Formula; Space group; System; experiment; Theory; Remark; Result
Ti(N(CH3)2)2Cl2 adsorbed on Al-terminated γ-TiAl(110) precovered with 7.3 Cl per nm²; -; 1.37 nm² cell; -; rev-vdW-DF2; "this method missed its lab check on clean surfaces; the surface itself rearranges; the layer rearranges into a lower form than its reference; the layer has a lower arrangement that the search missed; the search may have missed a lower arrangement of the layer; may include a further rebuilding of the surface; the layer is metastable; it binds differently on the clean surface"; adsorption energy difference from the bare surface (positive if weaker) 1.44 eV
interstitial C atom close to the interface between Al2O3 and 4H-SiC(0001); -; 3.1 Å into the amorphous Al2O3 from interface 1, the Si face, (0001), of 4H-SiC against Al2O3, bonded to 1 Al + 2 O at charge +2, bonded to 4 Al at charge -4; -; HSE06; "one site in one model; includes a wider rearrangement of the stack; the defect moves or rebonds away from this site; not converged with the cell's size; its depth differs with its charge; this method missed its lab check"; Hubbard U of the defect level, U_eff, with q = -3 as the middle charge state 0.88 eV
K_Hf substitutional defect in amorphous Hf41Si11N48; -; mean over sites; -; RPBE on r²SCAN geometries; "not checked against measurements; a learned potential made the glass; only 2 sites gave a value; sites were chosen for an easy hop of the host's atom"; Em into a neighbouring V_Hf 0.08 eV
gas-phase ligand exchange PtH(MeCp)(CH3)2 + BH3 → PtH2(MeCp)(CH3) + BH2CH3; -; -; -; PBE0-D3(BJ)//ωB97X-D3(BJ); not checked against measurements; ΔHr(T = 298 K) -80.6 kJ/mol
pristine Rh(111); -; ordered monolayer of the phosphonic acid C11H26NO3P (R-PO(OH)2 → RPO3H* + ½ H2, R = 11-aminoundecyl), 3.22 molecules per nm², 1 per cell; -; optB88-vdW on rev-vdW-DF2 geometries; not checked against measurements; reaction energy per molecule relative to the uncoated surface and gas-phase molecules (negative = favorable) -2.88 eV
gas-phase reaction LaCp2(iPr) → LaCp2 + iPr; -; -; -; a collision-limit estimate on r²SCAN-D4//PBE0-D3(BJ); not checked against measurements; "log10 of an upper bound on the high-pressure rate constant in s⁻¹ at 200 °C -2.5; log10 of an upper bound on the high-pressure rate constant in s⁻¹ at 300 °C 1.6; log10 of an upper bound on the high-pressure rate constant in s⁻¹ at 400 °C 4.5"
In on As's site near the interface of HfO2 on In-terminated InAs(001); -; 1.1 Å into the InAs from interface 2, the lower cation-terminated (001) face of InAs against HfO2, at a site bonded to 4 In; -; r²SCAN; "one site in one model; the same calculation in HSE06 missed its lab check"; Hubbard U of the defect level, U_eff, with q = -1 as the middle charge state 0.10 eV
isolated Co atom on a suspended pristine 1T-ZrS2 monolayer; -; -; -; HSE06+rVV10 on r²SCAN+rVV10 geometries; "not checked against measurements; assumes that the spin changes freely"; penetration barrier through the sheet from the most stable site 2.35 eV
wurtzite-type Al0.67Sc0.33N(0001) capacitor with Ti-terminated TiN(111) electrodes at zero bias; -; 8 cation planes thick, ordered alloy with zigzag chains of the rarer cation, rock-salt TiN strained to fit the film, abrupt single-domain model, with Pt in place of the metal of the electrode's first plane at its top interface, polarized toward the top interface; -; r²SCAN+rVV10; "not checked against measurements; the electrode is strained by up to 5.6%; an electrode reconstructed"; "normal component of the zero-field polarization for the geometry of the film's central layers, measured from the centrosymmetric layered hexagonal structure 114.6 μC/cm²; electric displacement field at the center of the film 119.3 μC/cm²; out-of-plane strain at the film centre with respect to bulk constrained to the same in-plane lattice 0.8 %"
hydroxylated α-cristobalite SiO2(101) (single silanols, 4.9 OH/nm²); -; "C atom (in C7H9O3Ru; bonded to 3 H and C) of the adsorbed product of the step O-Ru(EtCp)* + O3 → O-Ru(EtCpO3)* (earlier: Ru(EtCp)(dmpd) binds at O-H and loses dmpd as Hdmpd; dmpd = 2,4-dimethylpentadienyl), coverage 0.61 per nm²"; -; PBEsol ΔSCF on r²SCAN+rVV10 geometries; "not checked against measurements; the product may have lower forms"; core-level C 1s binding-energy shift (relative to C bonded to 3 H and C in gaseous Ru(EtCp)(dmpd), 1.52 Å from its heavy neighbour) -0.38 eV
fluorinated m-ZrO2(-111), F areal density 18.0 × 10¹⁴ cm⁻²; -; "reaction Zr(hfac)* + F* + Hhfac(g) → Zr(hfac)2* + HF(g) at a top Zr atom (originally bonded to 6 F; already out on the surface, 6.4 Å from its lattice site), in a rebuilt form of the surface, 1.33 nm² cell"; -; r²SCAN+rVV10; "not checked against measurements; crowded by its periodic images; the last uptake includes an O atom's return to its site; the surface has many rebuilt forms, and lower ones may exist; the surface is metastable, as it has a lower form"; ΔE_uptake of the ligand -0.74 eV
monolayer SnSiSeTe adopting the SnS structure, with Si and Se located above Sn and Te; -; in a form that is relaxed from a start with the two planes slid opposite ways, and the metals close together between the chalcogens, on the polar form's lattice; -; r²SCAN+rVV10; "not checked against measurements; the gap closes away from the polar form, so it's sensitive to the k-mesh"; total energy minus that of the polar form -365.58 meV per 4-atom cell
amorphous oxide with a metal composition of In:Ga:Zn = 1:3:2; -; "O atom (bonded to 1 Ga and 2 Zn; 3.75 Å from the defect) at interstitial H (charge +1; as a hydroxyl; nearest metals Ga at 2.4 Å, Zn at 2.6 Å, Ga at 2.7 Å, Ga at 2.9 Å and Zn at 3.0 Å)"; -; HSE06 on r²SCAN geometries; "such values missed their lab check; a learned potential made the glass"; C_Q (e²qQ/h) of ¹⁷O 4.38 MHz
formation of 2 NH2* from N2H4* on Ru(10-15) at a precoverage of 5.9 C2H5 nm⁻²; -; 1.35 nm² cell; -; r²SCAN+rVV10//rev-vdW-DF2; "not checked against measurements; the layer has a lower arrangement that the search missed; the search may have missed a lower arrangement of the layer"; reaction energy at infinite separation of the adsorbed species -2.40 eV
InGaZnO4 (space group R3m) doped with 1.4×10²¹ cm⁻³ I on 2.78% of the O sites; -; crystal with Ga and Zn in separate layers, periodic array of neutral dopants, site beside 1 Ga and 3 Zn, at the undoped r2SCAN lattice, no spin-orbit coupling; -; TASK on r²SCAN geometries; not checked against measurements; calculated undoped host band gap 2.672 eV
an extra Si atom in amorphous Zr41Si11N48; -; relaxed from the largest voids, mean over sites; -; PBEsol on r²SCAN geometries; "the same calculation in r2SCAN missed its lab check; a learned potential made the glass; the glass settled further at some sites; a lower path may be missing; single hops understate the barrier to diffusion"; "activation energy of the lowest-barrier elementary jump 0.78 eV; E_sol at the TS of the minimum-barrier hop (vs. bulk Si) 0.85 eV"
amorphous In-Ga-Zn oxide (In:Ga:Zn = 1:2:1); -; In atom (bonded to 5 O at 2.04 to 2.19 Å), defect-free, quenched sample 8; -; r²SCAN; "such values missed their lab check, which had only other elements; a learned potential made the glass"; "indium-115 quadrupolar coupling C_Q 289 MHz; quadrupole asymmetry parameter η 0.10"
pristine Cu(111); -; "O atom (in CO; bonded to C) of reacted Fe(CO)5 (split into C4FeO4 (on Cu) and CO (on Cu)), coverage 1.14 per nm²"; -; PBEsol ΔSCF on r²SCAN+rVV10 geometries; "not checked against measurements; other products may be lower"; ΔEB(O 1s) + Φ(adsorbate-free surface), relative to the average over 5 O bonded to C in gaseous Fe(CO)5 -3.71 eV
bixbyite indium oxide; Ia-3, cubic; Au_In defect, S6-symmetric In site, neutral; -; r²SCAN + T-matrix and Boltzmann transport; this method missed its lab check; "lattice thermal conductivity κL (300 K, 1e17 defects/cm³) 13.4 W m-1 K-1; lattice thermal conductivity (LTC) with 1 × 10^18 defects/cm^3 at T = 300 K 13.4 W m-1 K-1; κL at 300 K with 1 × 10¹⁹ defects/cm³ 13.2 W m-1 K-1; lattice thermal conductivity κL (300 K, 1e20 defects/cm³) 11.8 W m-1 K-1; phonon thermal conductivity at 300 K and a defect density of 1 × 10²¹ cm⁻³ 7.46 W m-1 K-1"
gas-phase dissociative electron attachment e⁻ + SeMe(NiPr2) → Se(NiPr2) + CH3⁻; -; -; -; r²SCAN-D4//ωB97X-D3(BJ); not checked against measurements; thermochemical threshold Eth(0 K) 1.99 eV
NiCl2 adsorbed on Ni/Si-terminated NiSi(111) precovered with 5.2 CH3 per nm²; -; 1.16 nm² cell; -; RPBE//rev-vdW-DF2; "the same calculation in rev-vdW-DF2 missed its lab check on clean surfaces; the layer rearranges into a higher form than its reference, and a lower one may exist; it may split as it lands"; "surface binding energy of the adsorbate, Eb (negative if bound) -1.61 eV; adsorption energy difference from the bare surface (positive if weaker) 1.34 eV"
tantalum replacing one silicon atom 4.6 Å beneath the C54-phase TiSi2(131) surface terminated by silicon and titanium; -; axes a < b < c; -; r²SCAN+rVV10 on rescaled rev-vdW-DF2 geometries; the same calculation in rev-vdW-DF2 missed its lab check on pure metals; Ta-for-Si substitution energy vs. solid tantalum and silicon 1.58 eV
reactant complex of the gas-phase ligand exchange WOF4 + Al(N(CH3)2)3 → WO(N(CH3)2)F3 + Al(N(CH3)2)2F; -; singlet; -; PW6B95-D3(BJ)//ωB97X-D3(BJ); not checked against measurements; enthalpy relative to the separated reactants at 298 K -136.1 kJ/mol
zircon-type hafnium silicate; -; interstitial C diffusion, path: the lowest for long-range travel along one line, charge +4; -; r²SCAN; "a rival form or path lies close; not checked against measurements"; "lowest principal value of the elastic dipole difference, saddle point minus orientation-averaged ground state (positive = expansive) -12.3 eV; ΔP2 (ΔP1 ≤ ΔP2 ≤ ΔP3), principal values of the saddle-point elastic dipole minus the orientation-averaged ground-state dipole, positive = expansive 5.3 eV; largest eigenvalue of ΔPij = Pij(saddle) − ⟨Pij(ground state)⟩ averaged over orientations (positive for lattice expansion) 10.6 eV"
AlN (aluminum nitride); -; (Ca_Al + Si_Al) complex, in its lowest form at each charge; -; HSE06; not checked against measurements; "lowest principal value of the defect elastic dipole, q = +1, Fermi energy at the valence-band maximum (expansion positive) 7.4 eV; elastic dipole tensor, middle principal component, q = +1, EF at VBM, positive if the defect expands the lattice 11.1 eV; elastic dipole tensor, max. principal value (q = +1, EF at VBM, > 0 for expansion) 14.3 eV"
single Hf adatom on unpassivated W-terminated WC(0001); -; -; -; rev-vdW-DF2; the same calculation in r2SCAN+rVV10 missed its lab check on barriers; lowest hopping diffusion barrier 0.157 eV
Co (cobalt); Fm-3m, cubic; (557) surface plane, unreconstructed, vicinal to (111); Co (fcc, Fm-3m): work function = 5 eV; RPBE on rescaled PBEsol geometries; not checked against measurements; work function 4.57 eV
diamond (carbon); -; Cr_C defect, charge -1, 1 unpaired electron, no free-carrier scattering, 1e20 defects/cm³; -; r²SCAN + T-matrix and Boltzmann transport; "this method missed its lab check on dopants that give free carriers; leaves out scattering by the defect's spin or reorientation; rough, as its electronic state depends on the k-points"; "lattice thermal conductivity at 300 K with a boundary scattering length of 20 nm 61.6 W m-1 K-1; lattice thermal conductivity at 300 K with a boundary scattering length of 100 nm 162 W m-1 K-1; lattice thermal conductivity at 300 K with a boundary scattering length of 1000 nm 303 W m-1 K-1"
wurtzite GaN; P63mc; Be on Ga's site next to interstitial F, in its lowest form at each charge; -; HSE06; "the pair may not be bound; a charge isn't stable at this strain; not checked against measurements"; Fermi level above EV at which the stable charge state changes between -1 and -2, with +2% biaxial strain in the (001) plane 1.948 eV
Si dangling bond with two Si and one O back bonds near the Si(001)/HfSiO4 interface; -; 0.7 Å into the Si from interface 1, the upper (001) face of Si against HfSiO4, total charge 0, reaction: Si• + H2 → Si-H + H; -; RPBE; "one path at one site in one model; the same calculation in HSE06 missed its lab check"; asymptotic reaction energy (separated reactants to separated products) 1.24 eV
amorphous Ga-Zn mixed oxide with a molar Ga-to-Zn ratio of 1:1; -; "O atom (of a hydroxyl; neighbours Ga at 1.93 Å (which has 5 O), Zn at 2.02 Å (5 O), Zn at 2.14 Å (4 O); H at 0.983 Å; 0.98 Å from the defect) at interstitial H (charge +1; as a hydroxyl; nearest metals Zn at 2.3 Å, Ga at 2.6 Å, Ga at 2.6 Å, Zn at 2.6 Å and Zn at 2.7 Å), 1 eV broadening, energy scale calibrated to ZnO's measured peak"; -; r²SCAN with half a core hole; "not checked against measurements; a learned potential made the glass"; "O K-edge absorption cross section at the 1st of 2 peaks 0.92 Mb; maximum cross-section σ_max of O K-edge absorption peak 2 of 2 1.54 Mb"
reaction Al(Me-amd)Cl2* → AlCl2* + Me-amd* on Al/Cu-terminated η2-CuAl(001) (axes b < c < a); -; Me-amd: N,N'-dimethylacetamidinate; -; optB88-vdW//rev-vdW-DF2; this method puts whole depositions too far uphill; reaction energy at infinite separation of the adsorbed species -0.06 eV